Calculated properties

| crystal | space group | theory | remark | highest zone-center phonon frequency [cm-1] |
|---|---|---|---|---|
| RhSn intermetallic | P6₃/mmc | WC | without LO-TO splitting | 204 |
| Nb₆WAl intermetallic | Cmmm | PBEsol | without LO-TO splitting | 338 |